First-principles data

r²SCAN predicts that ThBeGa2Si (I4mm) has an E_f of -0.3 eV/atom.
r²SCAN gives IrCd5 (P-62m) a density of 11.00 g/cc, an atomization energy per atom of 2.03 eV/atom and a density of states at the Fermi level of 0.404 per eV per atom.
r²SCAN+rVV10 gives SnO(SeO4) (C2/c) a calculated E_gap of 2.6 eV.
r²SCAN+rVV10 predicts that LiHg2AlCl6 (P1) has a calculated E_gap of 3.5 eV.